Calculated properties

When MgSiO3 (R-3) is measured, the bulk modulus is 212 GPa (ilmenite, adiabatic). akimotoite (MgSiO3) [No. 148] was studied in RPBE, where its B0 equals 176 GPa.
Fe2P [P-62m] was studied in MS2, where its aggregate shear modulus equals 126 GPa, its Young's modulus of a randomly oriented polycrystal equals 316 GPa, its effective isotropic Poisson ratio equals 0.258, its C11 equals 372 GPa, its C12 equals 138 GPa and its C13 equals 148 GPa.
In experiments on Al2La (Fd-3m), the formation enthalpy is -36 kcal/mol (298 K). Within vdW-DF-cx, C15 Al2La is found to have a ΔEf of -0.52 eV per atom.
In experiments on OsO2 (P42/mnm), a = 4.503, c = 3.184 Å (rutile type). Within HSE06+D3, OsO2 [P42/mnm] is found to have an a of 4.476 Å and a lattice constant c of 3.162 Å.